Simulation summary

beta-ZrSi [#63], (111) top surface, current in that plane and perpendicular to [1-10], single crystal with fully diffuse surfaces by r2SCAN + a Boltzmann size-effect model (remark: not checked against measurements; its bulk resistivity comes from a calculation that missed its lab check) -> electrical resistivity as a 5 nm thin film at 295 K 29.5 μΩ·cm, electrical resistivity as a 10 nm thin film at 295 K 21.6 μΩ·cm, electrical resistivity as a 20 nm thin film at 295 K 17.2 μΩ·cm
L21 ScCu₂In, (001) top surface, current along [110], single crystal with fully diffuse surfaces by r2SCAN + a Boltzmann size-effect model (remark: not checked against measurements; its bulk resistivity comes from a calculation that missed its lab check) -> electrical resistivity as a 5 nm thin film at 295 K 24.0 μΩ·cm, electrical resistivity as a 10 nm thin film at 295 K 19.2 μΩ·cm, electrical resistivity as a 20 nm thin film at 295 K 16.6 μΩ·cm
Sc₂RuIn [#123], averaged over orientations, single crystal with fully diffuse surfaces by PBEsol + a Boltzmann size-effect model (remark: not checked against measurements; its bulk resistivity comes from a calculation that missed its lab check) -> electrical resistivity as a 5 nm thin film at 295 K 34.6 μΩ·cm, electrical resistivity as a 10 nm thin film at 295 K 24.6 μΩ·cm, electrical resistivity as a 20 nm thin film at 295 K 19.4 μΩ·cm, electrical resistivity as a 50 nm thin film at 295 K 16.3 μΩ·cm
WC-type TaN, averaged over orientations, single crystal with fully diffuse surfaces by r2SCAN + a Boltzmann size-effect model (remark: not checked against measurements; its bulk resistivity comes from a calculation that missed its lab check) -> electrical resistivity as a 5 nm thin film at 295 K 241 μΩ·cm, electrical resistivity as a 10 nm thin film at 295 K 152 μΩ·cm, electrical resistivity as a 20 nm thin film at 295 K 101 μΩ·cm, electrical resistivity as a 50 nm thin film at 295 K 64.7 μΩ·cm
ZrCo₂Si₂ [#139], (110) top surface, current along [1-10], single crystal with fully diffuse surfaces by r2SCAN + a Boltzmann size-effect model (remark: not checked against measurements; its bulk resistivity comes from a calculation that missed its lab check) -> electrical resistivity as a 5 nm thin film at 295 K 28.8 μΩ·cm, electrical resistivity as a 10 nm thin film at 295 K 23.4 μΩ·cm, electrical resistivity as a 20 nm thin film at 295 K 20.2 μΩ·cm
TiNi₂Cu [#59], averaged over orientations, single crystal with fully diffuse surfaces, with the a axis shorter than b by r2SCAN + a Boltzmann size-effect model (remark: not checked against measurements; its bulk resistivity comes from a calculation that missed its lab check) -> electrical resistivity as a 5 nm thin film at 295 K 31.1 μΩ·cm, electrical resistivity as a 10 nm thin film at 295 K 24.1 μΩ·cm, electrical resistivity as a 20 nm thin film at 295 K 20.4 μΩ·cm, electrical resistivity as a 50 nm thin film at 295 K 18.2 μΩ·cm
rocksalt YS, (001) top surface, current along [110], single crystal with fully diffuse surfaces by r2SCAN + a Boltzmann size-effect model (remark: not checked against measurements; its bulk resistivity comes from a calculation that missed its lab check) -> electrical resistivity as a 5 nm thin film at 295 K 30.6 μΩ·cm, electrical resistivity as a 10 nm thin film at 295 K 27.0 μΩ·cm, electrical resistivity as a 20 nm thin film at 295 K 25.2 μΩ·cm
Ti₃SiC₂ MAX phase, averaged over orientations, single crystal with fully diffuse surfaces by r2SCAN + a Boltzmann size-effect model (remark: not checked against measurements; its bulk resistivity comes from a calculation that missed its lab check) -> electrical resistivity as a 5 nm thin film at 295 K 34.8 μΩ·cm, electrical resistivity as a 10 nm thin film at 295 K 27.2 μΩ·cm, electrical resistivity as a 20 nm thin film at 295 K 23.1 μΩ·cm, electrical resistivity as a 50 nm thin film at 295 K 20.8 μΩ·cm
NbPd₂ [#71], averaged over orientations, single crystal with fully diffuse surfaces by r2SCAN with spin–orbit coupling + a Boltzmann size-effect model (remark: not checked against measurements; its bulk resistivity comes from a calculation that missed its lab check) -> electrical resistivity as a 5 nm thin film at 295 K 24.4 μΩ·cm, electrical resistivity as a 10 nm thin film at 295 K 19.2 μΩ·cm, electrical resistivity as a 20 nm thin film at 295 K 16.5 μΩ·cm, electrical resistivity as a 50 nm thin film at 295 K 14.9 μΩ·cm
C40 NbSi₂, (0001) top surface, current in that plane and perpendicular to [11-20], single crystal with fully diffuse surfaces by r2SCAN + a Boltzmann size-effect model (remark: not checked against measurements; its bulk resistivity comes from a calculation that missed its lab check) -> electrical resistivity as a 5 nm thin film at 295 K 53.8 μΩ·cm, electrical resistivity as a 10 nm thin film at 295 K 46.9 μΩ·cm, electrical resistivity as a 20 nm thin film at 295 K 43.3 μΩ·cm
PtIn₂ [#225], (001) top surface, current in that plane and perpendicular to [110], single crystal with fully diffuse surfaces by r2SCAN + a Boltzmann size-effect model (remark: not checked against measurements; its bulk resistivity comes from a calculation that missed its lab check) -> electrical resistivity as a 5 nm thin film at 295 K 15.3 μΩ·cm, electrical resistivity as a 10 nm thin film at 295 K 10.9 μΩ·cm, electrical resistivity as a 20 nm thin film at 295 K 8.36 μΩ·cm
Al₈Mo₃ [#12], (010) top surface, current in that plane and perpendicular to [100], single crystal with fully diffuse surfaces by r2SCAN + a Boltzmann size-effect model (remark: not checked against measurements; its bulk resistivity comes from a calculation that missed its lab check; it has a gap in HSE06, so may be no metal) -> electrical resistivity as a 5 nm thin film at 295 K 438 μΩ·cm, electrical resistivity as a 10 nm thin film at 295 K 321 μΩ·cm, electrical resistivity as a 20 nm thin film at 295 K 251 μΩ·cm
L12 NbRu₃ [#221], (001) top surface, current in that plane and perpendicular to [100], single crystal with fully diffuse surfaces by r2SCAN + a Boltzmann size-effect model (remark: not checked against measurements; its bulk resistivity comes from a calculation that missed its lab check) -> electrical resistivity as a 5 nm thin film at 295 K 18.3 μΩ·cm, electrical resistivity as a 10 nm thin film at 295 K 15.6 μΩ·cm, electrical resistivity as a 20 nm thin film at 295 K 14.1 μΩ·cm
ScRu₃C [#221], (001) top surface, current along [100], single crystal with fully diffuse surfaces by r2SCAN + a Boltzmann size-effect model (remark: not checked against measurements; its bulk resistivity comes from a calculation that missed its lab check) -> electrical resistivity as a 5 nm thin film at 295 K 31.0 μΩ·cm, electrical resistivity as a 10 nm thin film at 295 K 22.0 μΩ·cm, electrical resistivity as a 20 nm thin film at 295 K 17.2 μΩ·cm
eta2-CuAl [#12], (111) top surface, current along [1-10], single crystal with fully diffuse surfaces by r2SCAN + a Boltzmann size-effect model (remark: not checked against measurements; its bulk resistivity comes from a calculation that missed its lab check) -> electrical resistivity as a 5 nm thin film at 295 K 20.2 μΩ·cm, electrical resistivity as a 10 nm thin film at 295 K 13.2 μΩ·cm, electrical resistivity as a 20 nm thin film at 295 K 9.42 μΩ·cm
tetragonal Pt₂Si, (001) top surface, current in that plane and perpendicular to [100], single crystal with fully diffuse surfaces by r2SCAN + a Boltzmann size-effect model (remark: not checked against measurements; its bulk resistivity comes from a calculation that missed its lab check) -> electrical resistivity as a 5 nm thin film at 295 K 30.3 μΩ·cm, electrical resistivity as a 10 nm thin film at 295 K 17.6 μΩ·cm, electrical resistivity as a 20 nm thin film at 295 K 10.9 μΩ·cm
β-brass (CuZn), averaged over orientations, single crystal with fully diffuse surfaces by PBEsol + a Boltzmann size-effect model (remark: not checked against measurements; its bulk resistivity comes from a calculation that missed its lab check) -> electrical resistivity as a 5 nm thin film at 295 K 10.6 μΩ·cm, electrical resistivity as a 10 nm thin film at 295 K 7.54 μΩ·cm, electrical resistivity as a 20 nm thin film at 295 K 5.84 μΩ·cm, electrical resistivity as a 50 nm thin film at 295 K 4.79 μΩ·cm
Li2PtGa [F-43m], averaged over orientations, single crystal with fully diffuse surfaces by r2SCAN + a Boltzmann size-effect model (remark: not checked against measurements; its bulk resistivity comes from a calculation that missed its lab check) -> electrical resistivity as a 5 nm thin film at 295 K 16.7 μΩ·cm, electrical resistivity as a 10 nm thin film at 295 K 12.7 μΩ·cm, electrical resistivity as a 20 nm thin film at 295 K 10.5 μΩ·cm, electrical resistivity as a 50 nm thin film at 295 K 9.27 μΩ·cm
LiRuIn₂ [#225], (111) top surface, current along [10-1], single crystal with fully diffuse surfaces by r2SCAN + a Boltzmann size-effect model (remark: not checked against measurements; its bulk resistivity comes from a calculation that missed its lab check) -> electrical resistivity as a 5 nm thin film at 295 K 19.9 μΩ·cm, electrical resistivity as a 10 nm thin film at 295 K 15.7 μΩ·cm, electrical resistivity as a 20 nm thin film at 295 K 13.4 μΩ·cm
Au₃In [#59], (011) top surface, current in that plane and perpendicular to [100], single crystal with fully diffuse surfaces, with the a axis shorter than b by r2SCAN + a Boltzmann size-effect model (remark: not checked against measurements; its bulk resistivity comes from a calculation that missed its lab check) -> electrical resistivity as a 5 nm thin film at 295 K 21.6 μΩ·cm, electrical resistivity as a 10 nm thin film at 295 K 16.9 μΩ·cm, electrical resistivity as a 20 nm thin film at 295 K 14.5 μΩ·cm
RhBe [#221], averaged over orientations, single crystal with fully diffuse surfaces by RPBE + a Boltzmann size-effect model (remark: not checked against measurements; its bulk resistivity comes from a calculation that missed its lab check) -> electrical resistivity as a 5 nm thin film at 295 K 12.0 μΩ·cm, electrical resistivity as a 10 nm thin film at 295 K 9.31 μΩ·cm, electrical resistivity as a 20 nm thin film at 295 K 7.90 μΩ·cm, electrical resistivity as a 50 nm thin film at 295 K 7.09 μΩ·cm
Heusler Cu₂ScAl, (111) top surface, current along [10-1], single crystal with fully diffuse surfaces by r2SCAN + a Boltzmann size-effect model (remark: not checked against measurements; its bulk resistivity comes from a calculation that missed its lab check) -> electrical resistivity as a 5 nm thin film at 295 K 30.1 μΩ·cm, electrical resistivity as a 10 nm thin film at 295 K 21.7 μΩ·cm, electrical resistivity as a 20 nm thin film at 295 K 17.2 μΩ·cm
D022 Al₃Hf [#139], (110) top surface, current in that plane and perpendicular to [1-11], single crystal with fully diffuse surfaces, D022 structure by r2SCAN + a Boltzmann size-effect model (remark: not checked against measurements; its bulk resistivity comes from a calculation that missed its lab check) -> electrical resistivity as a 5 nm thin film at 295 K 17.0 μΩ·cm, electrical resistivity as a 10 nm thin film at 295 K 13.4 μΩ·cm, electrical resistivity as a 20 nm thin film at 295 K 11.4 μΩ·cm
LiPdIn₂ [#225], (110) top surface, current along [1-10], single crystal with fully diffuse surfaces by r2SCAN + a Boltzmann size-effect model (remark: not checked against measurements; its bulk resistivity comes from a calculation that missed its lab check) -> electrical resistivity as a 5 nm thin film at 295 K 21.8 μΩ·cm, electrical resistivity as a 10 nm thin film at 295 K 16.1 μΩ·cm, electrical resistivity as a 20 nm thin film at 295 K 12.9 μΩ·cm
TaPd₂ [#71], (011) top surface, current along [100], single crystal with fully diffuse surfaces by r2SCAN + a Boltzmann size-effect model (remark: not checked against measurements; its bulk resistivity comes from a calculation that missed its lab check) -> electrical resistivity as a 5 nm thin film at 295 K 22.5 μΩ·cm, electrical resistivity as a 10 nm thin film at 295 K 17.6 μΩ·cm, electrical resistivity as a 20 nm thin film at 295 K 15.1 μΩ·cm
MoPt₂ [#71], averaged over orientations, single crystal with fully diffuse surfaces by PBEsol + a Boltzmann size-effect model (remark: not checked against measurements; its bulk resistivity comes from a calculation that missed its lab check; the lattice has imaginary phonons at 295 K in one or more functionals) -> electrical resistivity as a 5 nm thin film at 295 K 28.0 μΩ·cm, electrical resistivity as a 10 nm thin film at 295 K 22.5 μΩ·cm, electrical resistivity as a 20 nm thin film at 295 K 19.6 μΩ·cm, electrical resistivity as a 50 nm thin film at 295 K 18.0 μΩ·cm
Hf2PbC [P63/mmc], (10-11) top surface, current in that plane and perpendicular to [-12-10], single crystal with fully diffuse surfaces by r2SCAN + a Boltzmann size-effect model (remark: not checked against measurements; its bulk resistivity comes from a calculation that missed its lab check) -> electrical resistivity as a 5 nm thin film at 295 K 90.6 μΩ·cm, electrical resistivity as a 10 nm thin film at 295 K 71.0 μΩ·cm, electrical resistivity as a 20 nm thin film at 295 K 60.6 μΩ·cm
Os₂Al₃ [#139], (111) top surface, current in that plane and perpendicular to [1-10], single crystal with fully diffuse surfaces by r2SCAN + a Boltzmann size-effect model (remark: not checked against measurements; its bulk resistivity comes from a calculation that missed its lab check) -> electrical resistivity as a 5 nm thin film at 295 K 84.0 μΩ·cm, electrical resistivity as a 10 nm thin film at 295 K 62.6 μΩ·cm, electrical resistivity as a 20 nm thin film at 295 K 51.3 μΩ·cm
Mg2Cu3Si [P63/mmc], (11-20) top surface, current along [0001], single crystal with fully diffuse surfaces by r2SCAN + a Boltzmann size-effect model (remark: not checked against measurements; its bulk resistivity comes from a calculation that missed its lab check) -> electrical resistivity as a 5 nm thin film at 295 K 10.2 μΩ·cm, electrical resistivity as a 10 nm thin film at 295 K 7.50 μΩ·cm, electrical resistivity as a 20 nm thin film at 295 K 5.98 μΩ·cm
Nb₃Be₂ [#127], (110) top surface, current in that plane and perpendicular to [001], single crystal with fully diffuse surfaces by r2SCAN + a Boltzmann size-effect model (remark: not checked against measurements; its bulk resistivity comes from a calculation that missed its lab check) -> electrical resistivity as a 5 nm thin film at 295 K 54.8 μΩ·cm, electrical resistivity as a 10 nm thin film at 295 K 51.3 μΩ·cm, electrical resistivity as a 20 nm thin film at 295 K 49.6 μΩ·cm
YPd [#63], (011) top surface, current along [100], single crystal with fully diffuse surfaces by r2SCAN + a Boltzmann size-effect model (remark: not checked against measurements; its bulk resistivity comes from a calculation that missed its lab check) -> electrical resistivity as a 5 nm thin film at 295 K 22.9 μΩ·cm, electrical resistivity as a 10 nm thin film at 295 K 19.0 μΩ·cm, electrical resistivity as a 20 nm thin film at 295 K 17.0 μΩ·cm
Li₂AgAl [#216], averaged over orientations, single crystal with fully diffuse surfaces by RPBE + a Boltzmann size-effect model (remark: not checked against measurements; its bulk resistivity comes from a calculation that missed its lab check) -> electrical resistivity as a 5 nm thin film at 295 K 15.9 μΩ·cm, electrical resistivity as a 10 nm thin film at 295 K 11.8 μΩ·cm, electrical resistivity as a 20 nm thin film at 295 K 9.54 μΩ·cm, electrical resistivity as a 50 nm thin film at 295 K 8.19 μΩ·cm